{"compound": "coincidence interface of tetragonal MoSi2(110) with Si-terminated 3C-SiC(111)", "system": "4:9 coincidence cell, rotation angle 0.1°, SiC strained by -2% and -2.3%", "method": "r2SCAN", "remark": "an idealized interface", "shortest Mo-C distance across the interface [Å]": 3.04, "shortest Mo-Si distance across the interface [Å]": 2.52, "shortest Si-C distance across the interface [Å]": 3.09, "shortest Si-Si distance across the interface [Å]": 2.34}